1. RbAlW2O8 (P-3m1): DFT-r2SCAN net moment 0.00 μB per atom